First-principles data

With PBEsol, we obtain for Bi2Au3KRb2 in R-3m a lowest optical phonon at the zone centre (negative if imaginary) of 15.93 cm⁻¹.

Calculations on 3R-molybdenum diselenide (under uniaxial strain of -1% in the [11-20] direction) with rVV10 yield a lowest optical phonon at the zone centre (negative if imaginary) of 157.9 cm⁻¹.

Calculations on Ba3GeSe5 in I4/mcm with r2SCAN yield a lowest optical phonon at the zone centre (negative if imaginary) of 28.56 cm⁻¹.

Calculations on ZrSc2Ba3O9 in P-3m1 (+1.5% (11-20) biaxial strain) with MACE-MPA-0 (machine-learned potential) yield a lowest optical phonon at the zone centre (negative if imaginary) of 72.35 cm⁻¹.